Simulation summary

According to r2SCAN+U+rVV10, triclinic MnNa2KCl6 (space group P1) has a nearest neighbours (Mn–Cl) of 2.32 Å, a nearest neighbours (Na–Cl) of 2.63 Å and a nearest neighbours (K–Cl) of 2.93 Å.

According to r2SCAN, rhombohedral Pt4Hf3 (space group R-3) has a nearest neighbours (Hf–Pt) of 2.70 Å and a nearest neighbours (Pt–Pt) of 2.77 Å.

According to r2SCAN+rVV10, K2YAcTe4 (space group P2/m) has a nearest neighbours (Y–Te) of 3.13 Å, a nearest neighbours (Ac–Te) of 3.30 Å and a nearest neighbours (K–Te) of 3.45 Å.

At the r2SCAN level, orthorhombic PdCaAs2 (space group Cmcm) shows a nearest neighbours (Pd–As) of 2.46 Å and a nearest neighbours (Ca–As) of 3.14 Å.

At the r2SCAN level, triclinic Al6Ga12Cr (space group P-1) shows a nearest neighbours (Ga–Ga) of 2.58 Å, a nearest neighbours (Ga–Al) of 2.60 Å and a nearest neighbours (Cr–Ga) of 2.65 Å.

At the r2SCAN level, Ba2Ir2Zn3Ga (space group Cm) shows a nearest neighbours (Ir–Ga) of 2.53 Å, a nearest neighbours (Ir–Zn) of 2.53 Å and a nearest neighbours (Ba–Ir) of 3.09 Å.

According to r2SCAN, monoclinic PtFe2 (space group C2/m) has a nearest neighbours (Fe–Fe) of 2.50 Å and a nearest neighbours (Fe–Pt) of 2.59 Å.

At the r2SCAN level, tetragonal ordered VW0.5Mo0.5 (space group P4/mmm) shows a nearest neighbours (V–Mo) of 2.65 Å and a nearest neighbours (V–W) of 2.66 Å.